DFT results

pristine (001) facet of m-HfO2, Cl atom (in AlCl2; bonded to Al) of reacted AlCl3 (split into AlCl2 (on Hf and O) and Cl (on Hf)), surface coverage 0.95 nm⁻² / r2SCAN on r2SCAN+rVV10 geometries (remark: the surface is metastable, as it has a lower form; other products may be lower) / ground-state Bader charge of Cl: -0.80 e / atoms-in-molecules (AIM) charge on Cl with the core vacancy present and its charge counted: 0.05 e / ΔN_Bader of the adsorbate (core-hole state minus ground state, overestimates charge transfer): 0.16